Calculated properties

InRh₂Zn (space group Fm-3m)
functional: GGA-PBEsol
calculated band gap: 0.00 eV